The reaction SiH2Cl2(g) → SiHCl2* + H* (dissociative adsorption) at the two atoms of one dimer (bare Si and bare Si) on biaxially strained (+1.5%) clean Si(001)-(2×1) (periodic surface cell, 2.44 nm²) was studied in HSE06-D3(BJ)//r²SCAN+rVV10 (remark: not checked against measurements), where its pre-reaction adsorption energy, negative when bound equals -0.52 eV and its reaction energy relative to the separated reactants equals -2.52 eV. The reaction O-H* + Hf(NEtMe)4 → O-Hf(NEtMe)3* + HNEtMe (first ligand exchange) on OH-terminated α-cristobalite SiO2(101), 4.9 single SiOH/nm² (periodic surface cell, 1.63 nm²) was studied in HSE06-D3(BJ)//r²SCAN+rVV10 (remark: not checked against measurements), where its pre-reaction adsorption energy, negative when bound equals -1.30 eV and its energy change from the separated reactants to the separated products, at the energetically preferred site found equals -2.07 eV. Within HSE06-D3(BJ)//r²SCAN+rVV10, the ligand transfer O* + BBr3 → O-BBr2* + Br*, which hands Br to a top Hf atom (originally bonded to 6 O) on clean (-111) facet of m-HfO2 (1.31 nm^2 surface supercell) (remark: not checked against measurements) is found to have a binding energy of the reactant on the surface before reaction (negative if bound) of -3.47 eV and a reaction energy from the separated reactants to the product of -3.41 eV. The reaction SiH2Cl2(g) → SiH2Cl* + Cl* (dissociative adsorption; the two halves go to the two atoms of one dimer) at whichever two nearby dimer atoms give the lowest path (bare Si and bare Si) on clean Ge(001)-(2×1) surface with Si as the topmost atomic layer (periodic surface cell, 2.56 nm²) was studied in RPBE//r²SCAN+rVV10 (remark: not checked against measurements), where its pre-reaction adsorption energy, negative when bound equals 0.16 eV, its reaction energy relative to the separated reactants equals -1.52 eV and its reaction energy at the most stable site found, from separated reactants to product equals -1.51 eV.